{"compound": "InGaAsSb", "space_group": "Pmm2", "system": "-1.6% biaxial strain in the (100) plane", "method": "PET-OMat-S (machine-learned potential)", "E(ε) − E(0) [meV atom⁻¹]": 4.474, "half-trace of the in-plane stress tensor (compression negative) [GPa]": -1.526}